Simulation summary

Crystal & Case & Method & Remark & Q_Bader of C (ground state) [e] & Final-state partial charge on C from Bader analysis, including the charge of the core hole [e] & Bader electrons gained by the adsorbate upon core-hole creation (overestimates the charge transfer) \\
\hline
bare Mo(110) surface & C atom (in C12H11Mo; bonded to H, 2 C and Mo, and to Mo of the surface; C-C 1.43 to 1.45 Å, C-Mo 2.22 Å, C-surface Mo 2.35 Å) of reacted Mo(C6H6)2 (split into C12H11Mo (on Mo) and H (on Mo)), surface concentration Γ = 0.89 nm⁻² & r2SCAN on r2SCAN+rVV10 geometries & other products may be lower & -0.38 & -1.29 & 0.86 \\
amorphous SiO2 bearing 4.1 OH groups per square nanometer & C atom (in a molecule with no bond to the surface; bonded to 3 H and C) of intact adsorbed RuCpEt(CO)2, surface concentration Γ = 0.69 nm⁻² & r2SCAN on r2SCAN+rVV10 geometries & one small patch, and a learned potential made the glass; the surface is metastable, as it has a lower form & -0.04 & -1.11 & 0.04 \\